{"compound": "Ge_3≡Ge• plus F near the Ge(001) interface with nitrided GeO2", "system": "located in Ge, interface 2 at a distance of 0.9 Å", "method": "HSE06", "remark": "one site in one model; shallow levels aren't counted; a lower structure may be missing", "stable charge state throughout the Ge band gap [e]": 0.00}